Calculated properties

Compound & System & Method & Remark & C_Q(¹¹⁵In) [MHz] \\
\hline
amorphous InGaZnO4 (cooled at 270 K/ps) & In atom (bonded to 6 O; 3.58 Å from the defect) at an O vacancy (charge +2; the missing O was bonded to 1 In, 1 Ga and 1 Zn; nearest metals Zn at 1.7 Å, In at 2.1 Å, Ga at 2.9 Å, Zn at 3.2 Å and Zn at 3.5 Å) & HSE06 on r2SCAN geometries & such values missed their lab check, which had only other elements; a learned potential made the glass; includes a lasting rearrangement of the glass & 187 \\